First-principles data

[r2SCAN+rVV10] monoclinic NbReO5Cl2 (space group Cm): density = 4.45 g/cc, atomisation energy per atom = 5.38 eV/atom, DOS at the Fermi level = 0.126 per eV per atom